Compound, Symmetry, Functional, Remark, Energy of mixing from PdSe2 and PdS2 in the Pa-3 structure [meV/atom]
Pd4 S3 Se5, #146, SevenNet-0 (machine-learned potential), doubtful: the cell and its end members may not have kept one structure, 6.254
Pd4SeS7, R3, SevenNet-0 (machine-learned potential), doubtful: the cell and its end members may not have kept one structure, 4.405